When Mg2Ni3O8 (R-3m) (double counting: following, bands: r2scan, kelvin: 600, wavelength: 633) is calculated with r2SCAN+DMFT at 600 K with no U on the anions, paramagnetic, at long wavelengths, the n(ω→0) from DMFT is 2.99. When iron(II) oxide (C2/c, No. 15) is calculated with PBEsol+DMFT at 600 K with no U on the anions, paramagnetic, at long wavelengths, the n(ω→0) from DMFT is 2.081. As measured, FeO (cubic, Fm-3m) has a refractive index of 2.32 (at 589 nm, 298 K). When SrLaNiRuO6 (Pc, No. 7) is calculated with r2SCAN+DMFT at 600 K with no U on the anions, paramagnetic, at long wavelengths, the n(ω→0) from DMFT is 2.779. When Ca2VO3 (P-3m1) is calculated with r2SCAN+DMFT at 600 K with no U on the anions, paramagnetic, at long wavelengths, the n(ω→0) from DMFT is 2.03.